Computed values

Q: What does DFT (r2SCAN) give for CaLiBi in P4/nmm?
A: The orientationally averaged effective hole mass (harmonic average) is 0.212 m_0.

Q: What does DFT-LDA give for LiInS2 (lithium indium sulfide) in P3m1?
A: The orientationally averaged effective hole mass (harmonic average) is 0.739 m_0, the arithmetic mean of the Voigt and Reuss shear moduli is 15.57 GPa, the isotropic Young's modulus in the Voigt–Reuss–Hill (VRH) scheme is 41.54 GPa, the C11 is 74.19 GPa and the C12 is 38.86 GPa.

Q: What does RPBE give for Ga5AlN6 in Cm (+3% biaxial strain in the (100) plane)?
A: The orientationally averaged effective hole mass (harmonic average) is 0.394 m_0, the strain-induced change in total energy is 21.80 meV atom⁻¹ and the mean in-plane stress (negative in compression) is 9.346 GPa.

Task: estimate the GLLB-SC result for PbGeSeS3 in P1 (remark: doubtful).
Answer: orientationally averaged effective hole mass (harmonic average) 0.510 m_0

Q: What does DFT-LDA give for Zn2SeTe in P3m1?
A: The orientationally averaged effective hole mass (harmonic average) is 0.205 m_0, the arithmetic mean of the Voigt and Reuss shear moduli is 23.50 GPa, the isotropic Young's modulus in the Voigt–Reuss–Hill (VRH) scheme is 62.07 GPa, the C11 is 90.31 GPa and the C12 is 44.40 GPa.

Task: estimate the DFT (PBEsol) result for NaBiO2 in R-3m.
Answer: orientationally averaged effective hole mass (harmonic average) 2.623 m_0

Task: estimate the r²SCAN+D3(BJ) result for WMoS4 in Cm (-3.6% biaxial strain in the (100) plane, other dimensions held).
Answer: orientationally averaged effective hole mass (harmonic average) 0.819 m_0, strain-induced change in total energy 48.74 meV atom⁻¹ and mean in-plane stress (negative in compression) -12.84 GPa

Q: What does DFT-LDA give for TaMo2ReS8 in Pmm2 (+2% biaxial strain in the (010) plane)?
A: The orientationally averaged effective hole mass (harmonic average) is 0.629 m_0.